Calculated properties

- LaBi5O9 (space group Cm): r2SCAN with spin-orbit coupling spin splitting at the valence edge in r2SCAN 1 meV, spin splitting at the conduction edge in r2SCAN 45 meV, linear coefficient of the conduction edge's spin splitting in r2SCAN 0.21 eV Å, share of Rashba's pattern in the conduction edge's spins in r2SCAN 61 %, share of the conduction edge's spins on one axis in r2SCAN 78 %